Simulation summary

compound	space group	system	theory	result
Sr2IrInO6	C2/m	+1.5% biaxial strain in the (001) plane	DFT-r2SCAN	magnetic moment 0.2 μB/atom
Mn2Pt3Ni2	Cm	-	PBEsol+DMFT	largest lasting moment of a d shell in the paramagnet 3.866 μB; largest instantaneous moment of a d shell 3.974 μB